First-principles data

When a B atom (bonded to 3 C, and to O of the surface) of intact adsorbed BMe3 on amorphous HfO<sub>2</sub> with 6.7 OH groups/nm² (coverage 0.84 per nm²) is calculated with HSE06 ΔSCF on r²SCAN+rVV10 geometries (remark: not checked against measurements; one small patch, and a learned potential made the glass), the core-level B 1s binding-energy shift (relative to B bonded to 3 C in gaseous BMe3) is -3.06 eV.